Calculated properties

We ran rev-vdW-DF2 on IrF6 on the (111) surface of iridium precovered with 5.8 NH species per nm² (surface cell area 1.03 nm²) (remark: the layer rearranges into a higher form than its reference, and a lower one may exist) and found that its d(F_ads–Ir_surf), shortest is 2.17 Å and its maximum Ir–F bond distance in the adsorbate is 2.01 Å.